Simulation summary

## low-density amorphous InGaZnO4 (5.53 g/cm³), O atom (bonded to 3 In; 3.50 Å from the defect) at interstitial H (charge +1; as a hydroxyl; nearest metals In at 2.7 Å, In at 2.7 Å, Ga at 2.9 Å, In at 3.6 Å and Ga at 4.0 Å)
DFT (r2SCAN) results
remark: such values missed their lab check; a learned potential made the glass
¹⁷O QCC (C_Q): 5.48 MHz
EFG asymmetry parameter η: 0.14

## a-InGaZnO (In:Ga:Zn = 3:1:1), O atom (neighbours In at 2.12 Å (which has 6 O), In at 2.13 Å (6 O), In at 2.14 Å (4 O); 2.59 Å from the defect) at interstitial H (charge -1; as H on metal; nearest metals In at 1.8 Å, Ga at 1.9 Å, In at 2.8 Å, In at 3.0 Å and In at 3.2 Å)
LAK on r2SCAN geometries results
remark: such values missed their lab check; a learned potential made the glass; usually not the lowest form at this charge
¹⁷O QCC (C_Q): 4.38 MHz
EFG asymmetry parameter η: 0.32

## a-InZnO (In:Zn = 1:2), O atom (bonded to 1 In and 3 Zn; 3.67 Å from the defect) at an O vacancy (charge +2; the missing O was bonded to 3 In and 2 Zn; nearest metals Zn at 2.2 Å, In at 2.4 Å, In at 2.4 Å, Zn at 2.4 Å and In at 2.6 Å)
HSE06 on r2SCAN geometries results
remark: such values missed their lab check; a learned potential made the glass
¹⁷O QCC (C_Q): 2.27 MHz

## a-In2O3, O atom (bonded to 3 In; 2.60 Å from the defect) at interstitial H (charge -1; as H on metal; nearest metals In at 1.9 Å, In at 2.0 Å, In at 2.9 Å, In at 3.0 Å and In at 3.2 Å)
LAK on r2SCAN geometries results
remark: such values missed their lab check; a learned potential made the glass; usually not the lowest form at this charge
¹⁷O QCC (C_Q): 5.05 MHz

## amorphous Ga-Zn oxide (Ga:Zn = 5:1), O atom (bonded to 3 Ga; 2.83 Å from the defect) at an O vacancy holding one H (charge +1; as H on metal; the missing O was bonded to 3 Ga; nearest metals Ga at 1.7 Å, Ga at 1.8 Å, Ga at 2.2 Å, Ga at 3.5 Å and Ga at 3.5 Å)
DFT (r2SCAN) results
remark: such values missed their lab check; a learned potential made the glass
¹⁷O QCC (C_Q): 6.24 MHz
EFG asymmetry parameter η: 0.17

## a-InGaZnO (In:Ga:Zn = 1:1:2), O atom (bonded to 1 In, 1 Ga and 1 Zn at 1.86 to 2.10 Å), melt-quench model no. 3, without defects
r2SCAN with semicore states results
remark: such values missed their lab check; a learned potential made the glass
¹⁷O QCC (C_Q): 4.71 MHz

## a-InZnO (In:Zn = 1:1), O atom (bonded to 2 In and 2 Zn at 1.95 to 2.28 Å), melt-quench model no. 4, without defects
r2SCAN with semicore states results
remark: such values missed their lab check; a learned potential made the glass; the sign means little, as η is near 1
¹⁷O QCC (C_Q): 1.83 MHz

## a-InGaZnO (In:Ga:Zn = 1:4:1), O atom (bonded to 1 In and 2 Ga; 3.43 Å from the defect) at an O vacancy holding two H (charge +2; as one H on metal and a hydroxyl; the missing O was bonded to 3 Ga; nearest metals Ga at 1.8 Å, Ga at 2.4 Å, Ga at 2.8 Å, Ga at 2.9 Å and Ga at 3.1 Å)
LAK on r2SCAN geometries results
remark: such values missed their lab check; a learned potential made the glass; the sign means little, as η is near 1
¹⁷O QCC (C_Q): 4.13 MHz